Simulation summary

formula, space group, functional, hole mass (harmonic mean over directions) [m_e]
Y₃GaN₄, "C2/m, #12", DFT (r2SCAN), 0.520